[DFT-LDA] ZrTi2Ni9 intermetallic [R-3m, #166], (0001) surface plane, d_slab = 18.7 Å: electron work function = 5.2 eV
[DFT-LDA] HfNb2MoC4 (hafnium niobium molybdenum carbide) [C2/m, #12], (010) surface plane, d_slab = 7.9 Å: electron work function = 4.1 eV